Computed values

Calculations on hexagonal-diamond Ge [P63/mmc] (-1.2% biaxial strain in the (0001) plane) with DFT-LDA yield a lowest optical phonon at the zone centre (negative if imaginary) of 52.52 cm⁻¹.